Simulation summary

LDA+U predicts that rhombohedral U₂S₃OCl₄ (space group R3m) (remark: doubtful: the cell and its end members may not have kept one structure) has a mixing enthalpy with respect to R-3m UO₂Cl₂ and R-3m US₂Cl₂ of 14.74 meV atom⁻¹.